| crystal | space group | method | result |
|---|---|---|---|
| La2CdPtO6 | P2_1/c, No. 14 | DFT-r2SCAN | d_NN(Pt–O) 2.03 Å; d_NN(Cd–O) 2.25 Å; d_NN(La–O) 2.39 Å |
| CaY3Co | Pm-3m | DFT-r2SCAN | d_NN(Y–Co) 2.68 Å; d_NN(Ca–Y) 3.79 Å |
| Ca2Y2Zn3 | R-3m, No. 166 | DFT-r2SCAN | d_NN(Y–Zn) 3.00 Å; d_NN(Ca–Zn) 3.16 Å |
| Ti5VZn4 | P4/mmm, No. 123 | DFT-r2SCAN | d_NN(Ti–Zn) 2.70 Å; d_NN(Ti–V) 2.73 Å |